Computed values

When an O atom (bonded to 1 In, 1 Ga and 2 Zn at 1.93 to 2.19 Å) in a-InGaZnO₄ obtained at a quenching rate of 270 K ps⁻¹ (defect-free, quenched sample 1) is calculated with r2SCAN with semicore states (remark: such values missed their lab check; a learned potential made the glass), the C_Q(¹⁷O) is 1.28 MHz.